Simulation summary

When As on Ga's site with added H near the interface of Al2O3 on cation-terminated In0.5Ga0.5As(001) (depth 9.3 Å in In0.5Ga0.5As from interface 2, between its lower cation-terminated (001) face and Al2O3) is calculated with hybrid DFT (HSE06) (remark: one site in one model; this method missed its lab check), the Fermi-contact term A_iso for As-75, atom of highest spin density, q = 0 is 224.6 MHz.